DFT results

K2SnSeTe (P21/m), +1.5% uniaxial strain along [010]; r²SCANh; computed bandgap energy: 1.42 eV
Ti3MoC4 (R-3m); vdW-DF-cx; computed bandgap energy: 0.00 eV
Rh₄CuAl₃ (#47), pressure: 1.5 GPa; DFT-PBEsol; computed bandgap energy: 0.00 eV
LiGaSe₂ (#49); rev-vdW-DF2; computed bandgap energy: 1.33 eV; vs measured: LiGaSe2 (Pna21): band gap 3.65 eV (single crystal, 298 K)
Rb₂K₂ZnP₂ (#166), uniaxial ε_[1-100] = +3.6%, ε_⊥ = 0; SCAN; computed bandgap energy: 1.04 eV
CaMn2O5 (Pmmn); M06-SX; computed bandgap energy: 1.79 eV
MgZnS₂ (#9); mTASK; computed bandgap energy: 4.97 eV
SrYMg₄Pt₂ (#38), -2% strain applied along the [100] axis; rev-vdW-DF2; computed bandgap energy: 0.00 eV